Relaxed structures from a DFT study of In on Al's site near the interface of amorphous Al2O3 on bixbyite In2O3(001)

They can include metastable forms and reference structures, such as a clean host or a free molecule. Learned potentials proposed many of the starting structures, and made any amorphous part.

A periodic cell (Al43In49O138, charge -1, net moment 1 μB), relaxed in HSE06:
230
Lattice="10.1571 0 0 0 10.1571 0 0 0 26.5713" pbc="T T T"
O 6.441 4.012 0.154
O 1.928 4.476 0.248
O 3.867 9.488 0.345
In 2.673 7.78 0.959
In 7.857 2.692 1.124
In 0.08 4.947 1.098
In 0.203 9.839 1.08
In 5.282 0.57 1.25
In 2.703 2.788 1.249
In 7.61 7.76 1.161
In 5.355 5.439 1.286
O 9.303 1.244 2.087
O 1.197 6.433 2.13
O 6.306 9.095 2.127
O 4.188 4.039 2.23
O 4.004 6.793 2.326
O 1.714 9.169 2.399
O 3.659 1.339 2.54
O 8.732 4.131 2.475
O 6.8 6.344 2.525
O 9.076 8.667 2.469
O 6.493 1.732 2.618
O 1.362 3.639 2.678
In 7.82 0.125 3.328
In 2.654 5.245 3.321
In 0.481 7.755 3.648
In 9.978 2.668 3.683
In 5.521 7.762 3.674
In 4.915 2.678 3.763
In 2.667 0.149 3.988
In 7.795 5.219 4.063
O 4.004 8.725 4.745
O 1.353 1.693 4.819
O 6.447 3.674 4.816
O 9.111 6.798 4.79
O 6.792 9.185 4.844
O 8.749 1.266 4.858
O 3.661 4.133 4.9
O 1.729 6.354 4.872
O 9.211 4.024 5.248
O 6.325 6.433 5.226
O 1.257 9.102 5.193
O 4.104 1.331 5.264
In 0.161 0.483 6.211
In 2.691 2.696 6.215
In 7.783 2.687 6.222
In 5.226 4.894 6.231
In 0.165 5.574 6.215
In 2.678 7.771 6.208
In 7.765 7.77 6.199
In 5.234 9.963 6.198
O 6.347 1.352 7.171
O 1.277 4.037 7.195
O 4.104 6.432 7.181
O 9.195 9.105 7.16
O 6.803 4.114 7.542
O 8.746 6.35 7.539
O 3.656 9.195 7.528
O 1.726 1.27 7.568
O 9.125 1.711 7.625
O 1.35 6.802 7.639
O 6.423 8.746 7.605
O 4.032 3.654 7.661
In 7.767 0.15 8.381
In 2.693 5.229 8.417
In 0.512 2.687 8.743
In 4.887 7.78 8.724
In 9.962 7.77 8.742
In 5.578 2.691 8.753
In 2.692 0.158 9.084
In 7.785 5.229 9.068
O 9.133 3.651 9.841
O 6.434 6.801 9.804
O 6.803 1.266 9.92
O 4.029 1.723 9.926
O 3.664 6.363 9.938
O 1.342 8.751 9.871
O 8.739 9.196 9.909
O 1.734 4.105 9.972
O 1.269 1.353 10.344
O 6.384 4.039 10.283
O 9.209 6.416 10.32
O 4.101 9.143 10.286
In 7.799 2.675 11.233
In 5.254 5.577 11.235
In 2.714 7.806 11.248
In 7.742 7.768 11.248
In 5.207 0.527 11.297
In 2.693 2.67 11.338
In 0.168 4.861 11.269
In 0.132 9.984 11.264
O 6.305 9.124 12.148
O 4.15 4.022 12.173
O 1.314 6.4 12.259
O 9.198 1.346 12.357
O 6.432 1.806 12.628
O 8.795 4.04 12.583
O 6.78 6.329 12.558
O 9.115 8.762 12.605
O 1.722 9.187 12.64
O 4.037 6.869 12.663
O 1.378 3.636 12.763
O 3.627 1.302 12.855
In 7.693 0.127 13.374
In 2.759 5.26 13.369
In 0.482 7.739 13.68
In 4.917 2.718 13.862
In 10.019 2.678 13.896
In 5.497 7.768 13.85
In 7.841 5.174 14.02
In 2.564 0.055 14.286
O 9.136 6.678 14.557
O 3.882 4.309 14.824
O 6.906 8.99 14.758
O 4.152 9.055 14.999
O 1.057 1.366 15.089
O 6.677 3.588 15.075
O 8.668 1.073 15.206
O 5.802 1.274 15.248
O 2.163 6.293 15.243
O 6.277 6.208 15.252
O 9.247 3.97 15.38
O 1.027 8.852 15.441
Al 7.282 2.025 15.781
In 8.049 7.79 15.871
Al 4.784 0.141 16.099
Al 10.11 0.154 16.121
Al 6.033 4.785 16.243
O 3.343 1.173 16.259
Al 3.029 4.947 16.277
O 1.583 3.856 16.365
Al 1.577 7.284 16.644
Al 1.91 2.082 16.715
Al 0.002 4.718 16.673
O 4.633 4.164 17.136
O 0.001 6.475 17.096
O 9.137 9.117 17.068
O 7.432 4.913 17.434
O 0.645 1.075 17.545
O 6.919 7.576 17.518
O 7.295 2.086 17.56
O 5.531 9.918 17.634
O 2.747 6.092 17.66
O 1.419 8.446 18.054
O 9.752 3.934 18.31
Al 7.981 3.494 18.424
Al 9.826 8.18 18.445
O 2.449 2.808 18.451
Al 7.512 6.314 18.529
Al 4.168 3.243 18.558
Al 6.5 0.844 18.722
Al 5.799 8.329 18.678
O 4.095 7.958 19.011
Al 0.754 0.719 19.285
Al 1.083 3.599 19.338
O 5.012 1.862 19.398
Al 3.262 6.188 19.41
Al 2.563 8.699 19.371
O 8.895 6.951 19.489
O 6.208 6.662 19.599
O 6.933 3.953 19.748
O 4.269 4.589 19.674
O 6.774 9.467 19.663
O 9.742 9.559 19.682
O 2.455 0.263 19.76
O 7.726 1.488 20.049
O 0.301 2.207 20.171
O 1.861 4.895 20.245
O 2.066 7.33 20.341
Al 5.91 5.33 20.684
Al 8.214 9.854 20.698
Al 3.921 1.03 20.781
Al 6.463 2.59 20.922
O 4.224 6.233 21.283
Al 8.541 6.782 21.298
Al 3.663 4.258 21.434
Al 9.224 2.274 21.544
O 3.077 2.488 21.511
O 5.519 1.235 21.74
Al 1.644 6.169 21.677
O 5.419 3.942 21.809
O 7.302 5.663 21.805
O 7.881 8.377 21.82
O 3.722 9.5 21.785
O 9.143 0.557 22.041
O 10.033 6.114 22.024
O 7.728 2.947 22.123
Al 3.959 7.72 22.221
O 0.112 3.39 22.49
O 2.444 4.672 22.688
Al 1.788 2.857 22.803
O 1.475 0.975 22.935
O 2.374 7.363 22.893
Al 6.937 4.23 23.123
Al 2.919 0.007 23.209
Al 10.147 0.093 23.415
Al 9.946 4.946 23.419
Al 6.923 8.304 23.361
Al 5.718 1.2 23.486
O 5.207 7.739 23.496
O 0.095 8.59 23.964
O 6.886 10.033 23.989
O 4.097 0.931 24.122
O 6.15 2.737 24.18
O 8.425 4.677 24.197
O 6.116 5.388 24.196
O 7.937 7.393 24.446
O 1.618 3.154 24.58
O 0.848 5.873 24.566
Al 1.745 7.72 24.572
O 2.482 9.371 24.665
O 9.482 1.067 24.792
Al 4.816 6.349 24.912
Al 2.301 4.86 25.147
O 4.08 4.586 25.27
Al 7.481 5.821 25.274
Al 7.918 0.36 25.385
Al 9.438 7.79 25.406
O 3.129 6.822 25.469
Al 0.458 2.264 25.591
Al 5.248 3.284 25.585
Al 3.22 0.491 25.758
O 6.012 6.724 26.298
O 0.874 8.08 26.322
O 8.606 9.16 26.317
O 4.207 2.017 26.431
O 1.585 1.184 26.53
O 6.933 1.176 26.522
O 8.784 6.358 26.547
O 9.567 3.231 26.564

A periodic cell (Al87In97O276), relaxed in HSE06:
460
Lattice="10.1571 10.1571 0 -10.1571 10.1571 0 0 0 26.5713" pbc="T T T"
O -0.582 3.234 -0.001
O -0.577 13.384 0.004
O -3.719 4.002 0.174
O -3.718 14.155 0.18
O 1.938 4.49 0.256
O 1.941 14.653 0.265
O -6.289 9.495 0.361
O 3.868 9.496 0.363
In -7.48 7.786 0.958
In 2.68 7.782 0.955
In -2.294 2.696 1.125
In 0.082 4.958 1.084
In 0.209 9.842 1.077
In -2.291 12.848 1.127
In 0.082 15.111 1.094
In 0.208 20 1.081
In 2.707 2.794 1.247
In -2.548 7.764 1.151
In 7.609 7.763 1.157
In 2.706 12.951 1.247
In -4.807 5.443 1.274
In 5.355 5.44 1.283
In -4.869 10.735 1.252
In 5.288 10.736 1.254
O -0.85 1.247 2.102
O 1.196 6.434 2.14
O -3.846 9.098 2.133
O 6.31 9.099 2.138
O -0.847 11.401 2.104
O 1.194 16.592 2.144
O -5.97 14.206 2.244
O 4.188 14.207 2.242
O -6.153 6.8 2.334
O 4.005 6.799 2.338
O -8.445 9.174 2.417
O 1.714 9.173 2.413
O -1.419 4.138 2.483
O -3.361 6.348 2.527
O -1.082 8.668 2.476
O -1.421 14.291 2.487
O -3.36 16.506 2.536
O -1.083 18.828 2.482
O -6.495 11.504 2.554
O 3.66 11.504 2.554
O -3.662 11.89 2.633
O 6.494 11.892 2.633
O 1.369 3.637 2.686
O 1.367 13.794 2.688
In 2.651 5.248 3.32
In -2.334 10.285 3.327
In 7.822 10.287 3.331
In 2.651 15.405 3.319
In 0.483 7.761 3.648
In -0.179 2.676 3.684
In -4.634 7.767 3.67
In 5.523 7.769 3.675
In -0.18 12.831 3.687
In 0.481 17.919 3.653
In -5.244 12.841 3.767
In 4.913 12.842 3.766
In -7.491 10.314 3.994
In 2.666 10.312 3.993
In -2.363 5.227 4.061
In -2.363 15.383 4.068
O 1.35 1.702 4.834
O -1.046 6.807 4.798
O -6.149 8.729 4.753
O 4.007 8.729 4.757
O 1.351 11.856 4.833
O -3.715 13.84 4.825
O 6.445 13.84 4.824
O -1.047 16.963 4.803
O 3.658 4.14 4.913
O 1.73 6.361 4.878
O -3.364 9.19 4.851
O 6.791 9.191 4.855
O -1.41 11.43 4.865
O 8.748 11.433 4.867
O 3.659 14.296 4.909
O 1.73 16.518 4.879
O -3.832 6.439 5.23
O 6.322 6.44 5.238
O -8.899 9.112 5.206
O 1.256 9.11 5.203
O -0.95 4.035 5.256
O -6.057 11.493 5.277
O 4.101 11.492 5.276
O -0.951 14.19 5.26
In 0.159 0.497 6.22
In -2.375 2.698 6.228
In 2.687 2.706 6.226
In 0.161 5.586 6.219
In -7.48 7.778 6.213
In -2.396 7.778 6.203
In 2.675 7.778 6.214
In 7.758 7.78 6.21
In -4.925 9.967 6.202
In 5.231 9.969 6.208
In 0.157 10.65 6.218
In -2.378 12.851 6.227
In 2.69 12.86 6.223
In -4.936 15.058 6.241
In 5.226 15.056 6.235
In 0.162 15.741 6.221
O 1.271 4.05 7.204
O -6.055 6.439 7.183
O 4.096 6.438 7.195
O -0.968 9.115 7.167
O -3.813 11.515 7.174
O 6.347 11.519 7.174
O 1.277 14.203 7.197
O -0.97 19.277 7.163
O -1.42 6.36 7.545
O -6.505 9.202 7.534
O 3.645 9.203 7.538
O -3.359 14.277 7.548
O -1.417 16.518 7.548
O -1.032 1.727 7.633
O -3.353 4.126 7.551
O 1.338 6.815 7.64
O -3.74 8.751 7.608
O 6.411 8.757 7.617
O -8.434 11.441 7.579
O 1.722 11.434 7.577
O -1.035 11.875 7.63
O 1.345 16.968 7.642
O -6.13 13.822 7.672
O 4.035 13.82 7.664
In 2.681 5.243 8.43
In -2.396 10.315 8.39
In 7.761 10.324 8.393
In 2.694 15.395 8.424
In -5.276 7.788 8.733
In 4.867 7.795 8.745
In 0.504 2.705 8.76
In -0.207 7.78 8.755
In -4.585 12.854 8.765
In 0.51 12.85 8.751
In 5.581 12.863 8.767
In -0.198 17.94 8.75
In -2.378 5.247 9.085
In -7.464 10.327 9.094
In 2.678 10.318 9.101
In -2.382 15.394 9.079
O -3.728 6.824 9.825
O 6.419 6.809 9.806
O -1.032 13.815 9.838
O -1.034 3.665 9.864
O 1.326 8.753 9.883
O -1.43 9.207 9.921
O 8.738 9.207 9.906
O -3.366 11.426 9.921
O 6.804 11.452 9.927
O -6.135 11.889 9.932
O 4.025 11.885 9.916
O 3.666 16.534 9.936
O 1.345 18.921 9.869
O 1.713 4.129 9.981
O 3.632 6.386 9.954
O 1.728 14.267 9.963
O 1.265 1.368 10.343
O -3.779 4.067 10.29
O -0.956 6.431 10.32
O 4.076 9.15 10.304
O -6.048 9.156 10.292
O -3.783 14.206 10.285
O -0.956 16.58 10.319
O 1.259 11.511 10.35
In 5.234 5.59 11.242
In -2.364 12.832 11.239
In -2.372 2.723 11.274
In 2.682 2.687 11.345
In 0.141 4.878 11.302
In -4.891 5.602 11.272
In -7.433 7.817 11.259
In -2.428 7.792 11.271
In 2.675 7.82 11.293
In 7.739 7.777 11.255
In 0.122 9.984 11.297
In -4.959 10.693 11.326
In 5.201 10.692 11.3
In 2.693 12.831 11.339
In 0.164 15.025 11.273
In 0.131 20.162 11.269
O 6.308 9.134 12.138
O -3.866 9.141 12.221
O -6.029 14.2 12.17
O 4.152 14.187 12.158
O 1.321 16.566 12.246
O 1.233 6.425 12.348
O -0.965 1.383 12.357
O -0.984 11.497 12.362
O -1.401 4.119 12.635
O -3.346 6.364 12.591
O -1.065 8.76 12.628
O -8.429 9.203 12.628
O -3.737 11.978 12.623
O 6.423 11.965 12.626
O -1.371 14.204 12.573
O -3.389 16.493 12.552
O -1.034 18.939 12.59
O -6.105 6.873 12.665
O 4.018 6.877 12.67
O 1.678 9.181 12.661
O 1.364 13.8 12.738
O 1.361 3.649 12.756
O 3.629 11.45 12.833
O -6.537 11.477 12.85
In 2.732 5.275 13.387
In -2.493 10.28 13.437
In 7.699 10.298 13.368
In 2.762 15.419 13.365
In 0.491 17.908 13.673
In 0.383 7.742 13.792
In -0.164 2.726 13.92
In -4.642 7.742 13.923
In 5.506 7.767 13.858
In -0.14 12.835 13.886
In -5.244 12.889 13.866
In 4.92 12.87 13.862
In -2.324 15.333 14.016
In -2.288 5.306 14.146
In -7.6 10.227 14.289
In 2.573 10.199 14.281
O -1.021 16.839 14.514
O 6.944 8.983 14.741
O 3.882 4.322 14.817
O 3.802 14.372 14.805
O -1.248 6.98 14.861
O -3.187 8.941 14.878
O 4.165 9.034 14.997
O -5.986 9.075 14.966
O 1.057 1.4 15.088
O -3.439 3.562 15.089
O 1.06 11.527 15.06
O -3.493 13.754 15.067
O -4.05 6.133 15.234
O -1.483 11.237 15.192
O 8.675 11.277 15.201
O -4.314 11.416 15.205
O 5.778 11.405 15.235
O 2.178 16.447 15.231
O -0.808 4.165 15.324
O 2.135 6.28 15.254
O -3.872 16.367 15.251
O 1.101 8.875 15.443
O -0.935 14.111 15.372
O 1.028 19.032 15.418
Al 7.245 12.143 15.793
Al -2.858 12.204 15.775
Al -2.167 8.06 15.949
In -2.074 17.942 15.868
Al -0.036 0.173 16.117
Al -5.352 10.309 16.068
Al -0.023 10.308 16.087
Al 4.77 10.279 16.11
Al -4.135 4.736 16.25
O -6.793 11.344 16.227
Al 3.056 4.945 16.289
O 3.324 11.297 16.255
Al -4.113 14.948 16.253
Al 3.02 15.074 16.267
O 1.613 3.864 16.403
O 1.559 14.002 16.359
Al 1.578 17.406 16.65
Al 1.931 2.088 16.724
Al 0.06 4.77 16.712
Al 1.657 7.304 16.666
Al 1.903 12.233 16.704
Al -0.017 14.855 16.668
O -1.025 9.044 16.922
O -5.511 14.302 17.131
O 4.614 14.274 17.118
O -0.016 16.616 17.054
O -1.011 19.292 17.059
O 0.105 6.498 17.195
O -2.706 4.88 17.396
O -3.11 7.601 17.359
O -2.714 15.064 17.434
O 0.668 1.074 17.545
O 6.944 7.576 17.51
O 0.628 11.223 17.519
O -4.597 9.905 17.586
O 5.544 9.909 17.63
O -2.86 12.239 17.55
O 7.3 12.222 17.564
O 2.741 16.223 17.649
O 2.836 6.126 17.65
O 1.456 8.496 18.035
O 1.417 18.584 18.042
O -0.391 3.933 18.308
O -0.408 14.087 18.309
Al -2.165 3.481 18.416
Al -2.579 6.323 18.409
Al -0.3 8.132 18.363
O 2.438 12.95 18.44
Al -2.172 13.639 18.426
O 2.467 2.793 18.465
Al -2.616 16.472 18.52
Al -0.333 18.373 18.452
Al -4.318 8.298 18.576
Al -5.972 13.39 18.564
Al 4.158 13.373 18.555
Al 5.822 8.324 18.676
Al -3.653 10.983 18.709
Al 6.505 10.991 18.73
O -6.038 7.958 18.936
O 4.12 7.979 19.037
Al 1.101 3.598 19.345
Al -7.565 8.695 19.333
Al -9.382 10.885 19.291
Al 0.753 10.865 19.262
Al 1.085 13.754 19.335
Al 3.319 6.209 19.419
O -3.945 6.615 19.419
Al 2.577 8.711 19.377
O -5.14 11.994 19.385
O 5.006 11.998 19.393
Al 3.292 16.346 19.387
O -1.261 6.953 19.451
O -1.243 17.122 19.485
O 6.225 6.645 19.584
O -3.352 9.421 19.595
O -0.425 9.542 19.601
O -3.227 3.93 19.726
O 4.295 4.583 19.675
O 6.794 9.457 19.661
O -7.685 10.409 19.747
O 4.272 14.732 19.658
O -0.402 19.733 19.686
O 2.451 10.427 19.772
O -3.214 14.091 19.752
O -2.443 11.616 20.038
O 7.731 11.638 20.055
O 0.313 2.21 20.177
O 0.3 12.355 20.157
O 1.864 15.052 20.238
O 1.888 4.887 20.252
O 2.078 7.327 20.325
O 2.115 17.492 20.329
Al -4.226 5.335 20.605
Al -1.926 9.838 20.652
Al 8.224 9.863 20.704
Al -4.224 15.473 20.677
Al -6.225 11.179 20.777
Al 3.929 11.187 20.783
Al -3.674 12.73 20.925
Al 6.479 12.749 20.922
O -5.879 6.258 21.23
O 4.239 6.238 21.271
Al -1.597 6.788 21.256
Al -1.601 16.944 21.295
Al 3.676 4.253 21.432
Al 3.689 14.416 21.424
Al -0.903 12.425 21.549
O -7.066 12.639 21.513
O 3.094 12.649 21.514
Al -0.915 2.282 21.554
O -2.859 5.692 21.747
Al 1.661 6.169 21.663
O -4.628 11.388 21.739
O 5.531 11.4 21.743
Al 1.661 16.329 21.656
O -2.264 8.379 21.796
O 7.895 8.38 21.825
O -6.421 9.506 21.783
O 3.735 9.504 21.792
O -4.72 14.096 21.815
O 5.442 14.117 21.791
O -2.834 15.816 21.8
O -0.111 6.12 22.005
O -0.98 10.696 22.009
O -0.104 16.282 22.021
O -2.411 2.968 22.115
O 9.152 10.721 22.052
O -2.407 13.089 22.125
Al -6.178 7.724 22.196
Al 3.976 7.722 22.219
O 0.131 3.393 22.504
O 0.136 13.553 22.488
O 2.467 4.67 22.699
O 2.475 14.841 22.68
Al 1.808 2.857 22.811
Al 1.813 13.026 22.806
O 2.39 7.36 22.888
O -8.667 11.133 22.946
O 2.4 17.516 22.882
O 1.492 11.143 22.953
Al -3.221 4.257 23.092
Al -3.202 14.384 23.119
Al -7.22 10.164 23.211
Al 2.934 10.17 23.215
Al -3.219 8.311 23.339
Al 0.004 0.096 23.419
Al -0.198 4.96 23.405
Al 6.936 8.309 23.363
Al 0.003 10.251 23.404
Al -0.189 15.112 23.412
O -4.938 7.747 23.487
O 5.222 7.732 23.5
Al -4.427 11.358 23.484
Al 5.728 11.366 23.488
O 0.115 8.594 23.969
O -3.257 10.036 23.984
O 6.893 10.036 23.996
O 0.113 18.748 23.973
O -6.047 11.089 24.132
O 4.109 11.094 24.134
O -1.726 4.702 24.172
O -4.033 5.404 24.186
O -3.989 12.891 24.189
O 6.158 12.905 24.179
O -1.709 14.839 24.195
O -4.022 15.539 24.206
O -2.208 7.414 24.443
O -2.206 17.559 24.455
O 1.639 3.149 24.594
O 0.859 5.878 24.567
Al 1.762 7.719 24.563
O 1.631 13.329 24.588
O 0.864 16.043 24.571
Al 1.761 17.877 24.556
O -7.66 9.37 24.668
O 2.502 9.368 24.67
O -0.665 1.064 24.804
O -0.669 11.227 24.784
Al -5.329 6.369 24.902
Al 4.832 6.353 24.911
Al 2.313 4.858 25.145
Al 2.316 15.031 25.16
O 4.094 4.592 25.288
Al -2.661 5.841 25.25
O 4.096 14.757 25.292
Al -2.652 15.985 25.265
Al -0.704 7.801 25.404
Al -2.231 10.52 25.38
Al 7.925 10.517 25.39
Al -0.701 17.953 25.412
O 3.144 6.829 25.478
O 3.14 16.989 25.476
Al 0.466 2.265 25.593
Al 0.464 12.425 25.582
Al -4.898 13.442 25.587
Al 5.256 13.444 25.586
Al -6.93 10.648 25.76
Al 3.228 10.648 25.761
O -4.131 6.732 26.3
O 6.028 6.727 26.308
O 0.883 8.089 26.335
O -1.538 9.168 26.324
O 8.614 9.162 26.329
O 0.883 18.251 26.341
O -5.943 12.176 26.442
O 4.212 12.178 26.443
O -1.365 6.364 26.544
O -8.568 11.343 26.546
O -3.209 11.325 26.535
O 1.588 11.346 26.535
O 6.945 11.33 26.537
O -1.361 16.516 26.556
